Computed values

We ran r2SCAN on CaPt2In intermetallic [#194] and found that its mean Bader basin volume (Ca) is 12.7 Å³, its mean Bader basin volume (Pt) is 24.9 Å³ and its mean Bader basin volume (In) is 18.9 Å³.
When C8H16N4S2 [#2] is calculated with r2SCAN+rVV10, the nearest neighbours (H–N) is 1.02 Å, the nearest neighbours (C–H) is 1.09 Å, the nearest neighbours (C–N) is 1.31 Å and the nearest neighbours (C–S) is 1.67 Å.